Simulation summary

Sr3HfTiO7 (space group I4mm) was studied in GGA-PBEsol, where its theoretical smallest valence-to-conduction band gap at the same k-point equals 2.099 eV. HgZn<sub>4</sub>Te<sub>5</sub> (space group R3m) (uniaxially strained by +2% along [0001], zero transverse strain) was studied in r²SCAN, where its theoretical smallest valence-to-conduction band gap at the same k-point equals 0.731 eV. NaLaIn2I6 (space group R3) was studied in HSE, where its theoretical smallest valence-to-conduction band gap at the same k-point equals 3.515 eV and its directionally averaged hole effective mass (harmonic mean) equals 1.202 m₀. Within HSE, Cd<sub>3</sub>Mg<sub>2</sub>Se<sub>4</sub>Te (space group R3m) is found to have a theoretical smallest valence-to-conduction band gap at the same k-point of 1.151 eV and a directionally averaged hole effective mass (harmonic mean) of 0.360 m₀. Within PBEsol+D3(BJ), LiTlO (space group P6<sub>3</sub>mc) is found to have a theoretical smallest valence-to-conduction band gap at the same k-point of 1.427 eV. Within evGW0@r2SCAN, SrCa<sub>2</sub>Ga<sub>4</sub>O<sub>9</sub> (space group R32) is found to have a theoretical smallest valence-to-conduction band gap at the same k-point of 4.596 eV. C5H3Br2N (space group Fmm2) was studied in DD-PBE0, where its theoretical smallest valence-to-conduction band gap at the same k-point equals 6.191 eV. Within HSE, Zn<sub>6</sub>Hg<sub>2</sub>S<sub>6</sub>TeSe (space group Imm2) ((001)-plane biaxial strain: +1.6%, cell clamped out of plane) is found to have a theoretical smallest valence-to-conduction band gap at the same k-point of 1.555 eV, a directionally averaged hole effective mass (harmonic mean) of 0.332 m₀, a strain-induced change in total energy of 4.644 meV atom⁻¹ and a mean biaxial stress (tension positive) of 2.114 GPa. HgZn<sub>5</sub>Se<sub>4</sub>Te<sub>2</sub> (space group P31m) was studied in HSE, where its theoretical smallest valence-to-conduction band gap at the same k-point equals 1.465 eV. When SnS (orthorhombic, Pnma) is measured, the smallest direct gap is 1.3 eV. Within GGA-PBEsol, beta-stannous sulfide (remark: doubtful: the gap is so narrow that the bands may be crossed or inverted) is found to have a theoretical smallest valence-to-conduction band gap at the same k-point of 0.519 eV. Within DFT-LDA, C<sub>14</sub>H<sub>14</sub>N<sub>4</sub>O<sub>6</sub> (space group P-1) is found to have a theoretical smallest valence-to-conduction band gap at the same k-point of 1.938 eV. In experiments on unstrained InN (P63mc), the band gap is 0.7 eV (300 K, direct). InN (space group P42/mnm) (-1% biaxial strain in the (001) plane) was studied in HSE, where its theoretical smallest valence-to-conduction band gap at the same k-point equals 0.876 eV, its strain-induced change in total energy equals 2.029 meV atom⁻¹ and its mean biaxial stress (tension positive) equals -1.852 GPa.